Simulation summary

Ir3Pd (space group Pm-3m) was studied in LDA (VWN) (remark: doubtful: it includes the strain energy of another functional's geometry), where its ΔE_mix vs. Fm-3m Pd and Fm-3m Ir equals 170.7 meV/atom.

IrPd3 (space group Pm-3m) was studied in LDA (VWN) (remark: doubtful: it includes the strain energy of another functional's geometry), where its ΔE_mix vs. Fm-3m Pd and Fm-3m Ir equals 124.2 meV/atom.